Computed values

According to PBE+D3(BJ), ordered Sb2S0.5Se0.5Te2 in C2/m, monoclinic has a density of 6.314 g/cm³, a mean distance to the nearest neighbour of 2.948 Å, a lattice constant a of 19.57 Å, a lattice constant b of 4.164 Å, a lattice constant c of 7.209 Å and a β of the conventional cell of 97.08 °.